DFT results

compound; symmetry; case; theory; result
Cs2AgSiBr5Cl; I4mm, no. 107; -; r²SCAN; "stiffness matrix element C33 32.65 GPa; stiffness matrix element C44 12.94 GPa; polycrystalline Poisson's ratio ν (Hill average) 0.289; isotropic aggregate VP 3.075 km/s; polycrystalline shear wave velocity 1.674 km/s; Debye temperature from elastic wave velocities 177.3 K"
Ba4CuAuSb2; P4/mmm, no. 123; -; PBEsol; "stiffness matrix element C33 62.90 GPa; stiffness matrix element C44 16.36 GPa; polycrystalline Poisson's ratio ν (Hill average) 0.278; isotropic aggregate VP 3.007 km/s; polycrystalline shear wave velocity 1.668 km/s; Debye temperature from elastic wave velocities 171.6 K"
GaAl4BP6; P3m1, no. 156; same cell size and shape as GaAl4BAs6; r²SCAN; "stiffness matrix element C33 148.7 GPa; stiffness matrix element C44 46.12 GPa; polycrystalline Poisson's ratio ν (Hill average) 0.177; isotropic aggregate VP 6.985 km/s; polycrystalline shear wave velocity 4.376 km/s; Debye temperature from elastic wave velocities 516.9 K"
dimolybdenum nitride; P-31m, no. 162; -; r²SCAN; "stiffness matrix element C33 405.0 GPa; stiffness matrix element C44 169.2 GPa; polycrystalline Poisson's ratio ν (Hill average) 0.323; isotropic aggregate VP 7.179 km/s; polycrystalline shear wave velocity 3.675 km/s; Debye temperature from elastic wave velocities 532.6 K"
CoNiPt2; P-6m2, no. 187; -; PBEsol; "stiffness matrix element C33 398.6 GPa; stiffness matrix element C44 72.52 GPa; largest atomic spin magnetic moment 1.950 μB; polycrystalline Poisson's ratio ν (Hill average) 0.334; isotropic aggregate VP 4.848 km/s; polycrystalline shear wave velocity 2.420 km/s"
TiCu2Al5; I4/mmm, no. 139; -; PBEsol; "stiffness matrix element C33 164.3 GPa; stiffness matrix element C44 93.94 GPa; polycrystalline Poisson's ratio ν (Hill average) 0.260; isotropic aggregate VP 6.845 km/s; polycrystalline shear wave velocity 3.896 km/s; Debye temperature from elastic wave velocities 532.6 K"
KNa2YCl6; R3; -; PBEsol; "stiffness matrix element C33 26.51 GPa; stiffness matrix element C44 8.62 GPa; polycrystalline Poisson's ratio ν (Hill average) 0.337; isotropic aggregate VP 3.528 km/s; polycrystalline shear wave velocity 1.749 km/s; Debye temperature from elastic wave velocities 193.6 K"
Cs3SO4F; I4/mcm, no. 140; -; PBEsol; "stiffness matrix element C33 49.64 GPa; stiffness matrix element C44 14.65 GPa; polycrystalline Poisson's ratio ν (Hill average) 0.296; isotropic aggregate VP 3.134 km/s; polycrystalline shear wave velocity 1.686 km/s; Debye temperature from elastic wave velocities 204.1 K"
SrGeH6; R-3m; -; HSE06; "stiffness matrix element C33 140.3 GPa; stiffness matrix element C44 13.51 GPa; polycrystalline Poisson's ratio ν (Hill average) 0.257; isotropic aggregate VP 4.608 km/s; polycrystalline shear wave velocity 2.636 km/s; Debye temperature from elastic wave velocities 400.1 K"
YInS2; R-3m, no. 166; -; PBEsol; "stiffness matrix element C33 93.11 GPa; stiffness matrix element C44 26.72 GPa; polycrystalline Poisson's ratio ν (Hill average) 0.260; isotropic aggregate VP 4.320 km/s; polycrystalline shear wave velocity 2.460 km/s; Debye temperature from elastic wave velocities 280.3 K"
Mg2SiTe4; I-42m; -; PBEsol; "stiffness matrix element C33 23.89 GPa; stiffness matrix element C44 14.39 GPa; polycrystalline Poisson's ratio ν (Hill average) 0.335; isotropic aggregate VP 2.861 km/s; polycrystalline shear wave velocity 1.425 km/s; Debye temperature from elastic wave velocities 147.8 K"
Sc2PBi; P63/mmc, no. 194; -; LDA; "stiffness matrix element C33 137.4 GPa; stiffness matrix element C44 69.45 GPa; polycrystalline Poisson's ratio ν (Hill average) 0.347; isotropic aggregate VP 4.421 km/s; polycrystalline shear wave velocity 2.139 km/s; Debye temperature from elastic wave velocities 259.2 K"